PBE+D3(BJ) run on VReS2Te2 [No. 187], -1.5% biaxial strain in the (0001) plane finished: εzz (z normal to the (0001) plane) = 0.748 %
DFT-PBE run on ZrGa3 [No. 139] finished: formation energy from the elements = -0.48 eV/atom
DFT-PBE run on yttrium orthoscandate [No. 194], +1.5% biaxial strain in the (0001) plane finished: calculated energy band gap = 3.19 eV; vs measured: YScO3 (amorphous): band gap = 6.0 eV (film)
MACE-MPA-0 (machine-learned potential) run on Sc2ZnO4 spinel finished: modulus of rigidity (Hill average) = 70.01 GPa, E_VRH = 183.0 GPa, elastic stiffness coefficient c11 = 224.4 GPa, elastic stiffness coefficient c12 = 124.5 GPa, elastic stiffness coefficient c44 = 87.81 GPa, polycrystalline Poisson's ratio ν (Hill average) = 0.307